We ran MS-PBEl on Pb5SiC4 (R3m) and found that its density of states within about 0.2 eV of the Fermi level is 0.382 states/eV per atom.